film of SrO(100) on Ba4Sb2O(001), fit 2 / r2SCAN+rVV10 / work of separation: 0.497 J/m² / shortest distance across: 2.62 Å / interface dipole: -1.33 eV
film of orthorhombic BaTiO3(100) on CaZn2P2(0001) / r2SCAN+rVV10 / work of separation: 0.855 J/m² / shortest distance across: 2.00 Å / interface dipole: -0.445 eV
film of trigonal La2O3(0001) on AlP(110), fit 3 / r2SCAN+rVV10 / work of separation: 1.42 J/m² / shortest distance across: 1.76 Å / interface dipole: -1.53 eV
film of Ti2GaN(0001) on MgO(100) / r2SCAN+rVV10 (remark: this method failed a lab check: work of separation) / work of separation: 0.832 J/m²